Simulation summary

[HSE06] BaRh₂In(10-10) slab [R-3m, rhombohedral], t_film = 5.3 Å: calculated band gap Eg = 0.00 eV
[rVV10] YHBrI [P-3m1]: ΔHf = -1.62 eV per atom
[LDA] In₂Al₄P₅As [P3m1, trigonal]: calculated largest gap near EF = 1.231 eV, calculated gap between the highest occupied and lowest unoccupied levels = 1.231 eV
[HSE06] CsRbAg6TeS3 [Cm]: VRH shear modulus G = 4.68 GPa, Hill Young's modulus EH = 12.08 GPa, energy of mixing ΔE_mix (reference states: CsRbAg₆Te₄ and CsRbAg₆S₄, both in space group C2/m) = 1.238 meV/atom, Poisson's ratio (Hill) = 0.289, speed of sound (longitudinal, polycrystalline) = 1.898 km/s, transverse wave speed cT in a polycrystalline solid = 1.034 km/s
[r2SCAN+SOC] ordered Ba₀.₂₅Ca₀.₇₅Pd₂ [P3m1, trigonal], V(Pd)⁰ (site 1 of 4), calculated in a cell of 36 atoms: mean density of states in a window of roughly ±0.4 eV centred on EF = 0.349 states/eV per atom
[HISS] TaNb₆(100) slab [I4/mmm, tetragonal], t_film = 4.9 Å (remark: doubtful: it includes the strain energy of another functional's geometry): surface energy σ = 2.47 J m-2
[mBEEF] LaSc₂Al₃(110) slab [P4/mmm, tetragonal], t_film = 4.9 Å: workfunction = 3.14 eV
[r2SCAN] Cs₄HgP₂(11-20) slab [R-3m, rhombohedral], t_film = 6.1 Å: CBM depth below vacuum = 0.83 eV